Calculated properties

* Ag2MgGeS4 (space group I-4): perturbation theory (r2SCAN) high-frequency dielectric constant ε∞ used in the AMSET calculation 5.7